Formula & Space group & Method & Remark & Energy relative to the composition-weighted average of GaAl3As2Sb2 and GaAl3As2P2 in their Pm forms [meV atom⁻¹] \\
\hline
GaAl3As2SbP & Pm & WC & doubtful: it includes the strain energy of another functional's geometry & 25.69 \\